Simulation summary

At the harmonic transition-state theory on rev-vdW-DF2 level, the reaction Rh(MeCp)(chd)* + H* → Rh(chd)* + MeCpH* on Rh(211) precovered with 11.2 H per nm² (1.78 nm² cell, MeCpH: 1-methylcyclopentadiene, chd: 1,3-cyclohexadiene) (remark: this method missed its lab check on clean surfaces' barriers; an adsorbate's ring lies on the surface, and has nearly left its metal; the barrier may be too low, as DFT didn't follow the whole path; only an estimate, as no saddle converged; may be too fast, as any rise to the separated fragments isn't counted) shows a log₁₀(k<sub>1</sub>/s⁻¹), forward step, per site with θ = 1 for each adsorbed reactant, T = 200 °C of 2.7, a log₁₀(k<sub>1</sub>/s⁻¹), forward step, per site with θ = 1 for each adsorbed reactant, T = 300 °C of 4.7 and a log₁₀(k<sub>1</sub>/s⁻¹), forward step, per site with θ = 1 for each adsorbed reactant, T = 400 °C of 6.1. At the harmonic transition-state theory on rev-vdW-DF2 level, the surface reaction CH<sub>3</sub>NCH<sub>2</sub>* → CH<sub>3</sub>NCH* + H* over θ-CuAl<sub>2</sub>(101) (Al/Cu termination) (remark: this method missed its lab check on barriers) shows a decadic logarithm of the forward rate coefficient in s⁻¹ at 200 °C of 4.1, a decadic logarithm of the forward rate coefficient in s⁻¹ at 300 °C of 5.9, a decadic logarithm of the forward rate coefficient in s⁻¹ at 400 °C of 7.1, a common logarithm of the rate constant of the back reaction in s⁻¹ per site, at 300 °C and unit coverages of 6.8 and a log10 γ at 300 °C, γ = reaction probability per gas-surface collision of 0.0. At the harmonic transition-state theory on optB88-vdW//rev-vdW-DF2 level, the reaction Ti(N(CH3)2)3(Cp)* + H* → Ti(N(CH3)2)2(Cp)* + HN(CH3)2* on Si/Ti-terminated C54-TiSi2(131) (axes a < b < c) (remark: the same calculation in rev-vdW-DF2 missed its lab check on barriers; an adsorbate's ring lies on the surface, and has nearly left its metal; only an estimate, as no saddle converged) shows a log₁₀(k<sub>1</sub>/s⁻¹), forward step, per site with θ = 1 for each adsorbed reactant, T = 200 °C of 1.3, a log₁₀(k<sub>1</sub>/s⁻¹), forward step, per site with θ = 1 for each adsorbed reactant, T = 300 °C of 3.3 and a log₁₀(k<sub>1</sub>/s⁻¹), forward step, per site with θ = 1 for each adsorbed reactant, T = 400 °C of 4.7. According to harmonic transition-state theory on r²SCAN+rVV10//rev-vdW-DF2, the reaction Ru(acac)2(CO)2* → Ru(acac)(CO)2* + acac* on Ru(0001) precovered with 5.0 H per nm² (1.59 nm² cell, acac: acetylacetonate) (remark: the same calculation in rev-vdW-DF2 missed its lab check on clean surfaces' barriers; the search may have missed a lower arrangement of the layer; DFT didn't follow the whole path; may be too fast, as any rise to the separated fragments isn't counted) has a decadic logarithm of the forward rate coefficient in s⁻¹ at 200 °C of 6.0, a decadic logarithm of the forward rate coefficient in s⁻¹ at 300 °C of 7.3, a decadic logarithm of the forward rate coefficient in s⁻¹ at 400 °C of 8.2 and a base-10 logarithm of the reaction probability per incident gas molecule at 300 °C, if not blocked by the layer of 0.0. At the harmonic transition-state theory on RPBE//rev-vdW-DF2 level, the bond-breaking step that turns adsorbed Hf(NH<sub>3</sub>)F<sub>3</sub> into adsorbed Hf(NH<sub>2</sub>)F<sub>3</sub> plus hydrogen adatom on Hf/N-terminated HfN(100) (remark: the barrier may be too low, as DFT didn't follow the whole path) shows a decadic logarithm of the forward rate coefficient in s⁻¹ at 200 °C of 12.0, a decadic logarithm of the forward rate coefficient in s⁻¹ at 300 °C of 12.0, a decadic logarithm of the forward rate coefficient in s⁻¹ at 400 °C of 12.1 and a common logarithm of the rate constant of the back reaction in s⁻¹ per site, at 300 °C and unit coverages of 0.3. At the harmonic transition-state theory on rev-vdW-DF2 level, the reaction Zr(CH3C(CH2)CH3)Cp2Cl* → ZrCp2Cl* + CH3C(CH2)CH3* on Al-terminated D023-ZrAl3(110) (remark: this method missed its lab check on barriers; no saddle was found on the path) shows a decadic logarithm of the forward rate coefficient in s⁻¹ at 200 °C of 12.0, a decadic logarithm of the forward rate coefficient in s⁻¹ at 300 °C of 12.4, a decadic logarithm of the forward rate coefficient in s⁻¹ at 400 °C of 12.7 and a common logarithm of the rate constant of the back reaction in s⁻¹ per site, at 300 °C and unit coverages of 5.0. According to harmonic transition-state theory on rev-vdW-DF2, Si<sub>3</sub>H<sub>8</sub>* + Cl* ⟶ SiH<sub>3</sub>SiH<sub>2</sub>SiH<sub>2</sub>* + HCl* over the Si-terminated tetragonal-phase MoSi<sub>2</sub>(112) slab precovered with 8.1 Cl atoms per nm² (1.24 nm² cell) (remark: this method missed its lab check on clean surfaces' barriers; the surface itself rearranges; the layer has a lower arrangement that the search missed; the barrier may be too high, as the path starts above the reactants' lowest state; the layer rearranges into a higher form than its reference, and a lower one may exist; may include a further rebuilding of the surface) has a log₁₀(k<sub>1</sub>/s⁻¹), forward step, per site with θ = 1 for each adsorbed reactant, T = 200 °C of -8.0, a log₁₀(k<sub>1</sub>/s⁻¹), forward step, per site with θ = 1 for each adsorbed reactant, T = 300 °C of -4.4 and a log₁₀(k<sub>1</sub>/s⁻¹), forward step, per site with θ = 1 for each adsorbed reactant, T = 400 °C of -1.9. According to harmonic transition-state theory on rev-vdW-DF2, the reaction Ir(MeCp)(cod)* → Ir(cod)* + (MeCp)* on Ir(111) precovered with 5.0 O per nm² (1.61 nm² cell, cod: 1,5-cyclooctadiene) (remark: this method missed its lab check on clean surfaces' barriers; the barrier may be too high, as the path starts above the reactants' lowest state; the saddle is mainly another motion than the bond's breaking; may be too fast, as any rise to the separated fragments isn't counted) has a decadic logarithm of the forward rate coefficient in s⁻¹ at 200 °C of 2.2, a decadic logarithm of the forward rate coefficient in s⁻¹ at 300 °C of 4.1 and a decadic logarithm of the forward rate coefficient in s⁻¹ at 400 °C of 5.5. According to harmonic transition-state theory on rev-vdW-DF2, the reaction MoH2Cp2* → MoH2(cyclo[CCHCHCHCH])(Cp)* + H* on Mo(321) precovered with 10.8 NH per nm² (1.67 nm² cell) (remark: this method missed its lab check on clean surfaces' barriers; a pose with a barely broken bond is lower; an adsorbed state may be short-lived; may be too fast, as any rise to the separated fragments isn't counted) has a decadic logarithm of the forward rate coefficient in s⁻¹ at 200 °C of 4.5, a decadic logarithm of the forward rate coefficient in s⁻¹ at 300 °C of 5.7 and a decadic logarithm of the forward rate coefficient in s⁻¹ at 400 °C of 6.6. At the harmonic transition-state theory on r²SCAN+rVV10//rev-vdW-DF2 level, the reaction cyclo[C(CH3)CH2CH2CHCH]* → MeCpH* + H* on Si-terminated ZrSi2(021) (axes c < a < b) (MeCpH: 1-methylcyclopentadiene) (remark: the same calculation in rev-vdW-DF2 missed its lab check on barriers) shows a decadic logarithm of the forward rate coefficient in s⁻¹ at 200 °C of 1.8, a decadic logarithm of the forward rate coefficient in s⁻¹ at 300 °C of 3.7, a decadic logarithm of the forward rate coefficient in s⁻¹ at 400 °C of 5.1 and a common logarithm of the rate constant of the back reaction in s⁻¹ per site, at 300 °C and unit coverages of 1.4. At the harmonic transition-state theory on rev-vdW-DF2 level, the reaction HI* + O* → OH* + I* on Cu(111) (remark: this method missed its lab check on barriers; probably too high; no saddle, as the path falls straight to the products) shows a log₁₀(k<sub>1</sub>/s⁻¹), forward step, per site with θ = 1 for each adsorbed reactant, T = 200 °C of 13.0, a log₁₀(k<sub>1</sub>/s⁻¹), forward step, per site with θ = 1 for each adsorbed reactant, T = 300 °C of 13.1 and a log₁₀(k<sub>1</sub>/s⁻¹), forward step, per site with θ = 1 for each adsorbed reactant, T = 400 °C of 13.1. According to harmonic transition-state theory on optB88-vdW//rev-vdW-DF2, CoH(PF<sub>3</sub>)<sub>3</sub>* dissociation into CoH(PF<sub>3</sub>)<sub>2</sub>* and PF<sub>3</sub>* on the Co/Si-terminated CoSi<sub>2</sub>(110) surface (remark: the same calculation in rev-vdW-DF2 missed its lab check on barriers) has a decadic logarithm of the forward rate coefficient in s⁻¹ at 200 °C of 6.0, a decadic logarithm of the forward rate coefficient in s⁻¹ at 300 °C of 7.3, a decadic logarithm of the forward rate coefficient in s⁻¹ at 400 °C of 8.3 and a common logarithm of the rate constant of the back reaction in s⁻¹ per site, at 300 °C and unit coverages of 1.6.